Calculated properties

Calculations on C13H15F5OZn (P-1) with r2SCAN+rVV10 yield an E above hull of 272 meV per atom, a cohesive energy per atom of 4.55 eV per atom and a density of 1.74 g/cm^3.